DFT results

Q: What does EV93 give for the (001) surface of MgAgBi [P4/nmm] (6.9 Å film)?
A: The N(E) within ~0.2 eV of EF is 0.340 states/eV per atom.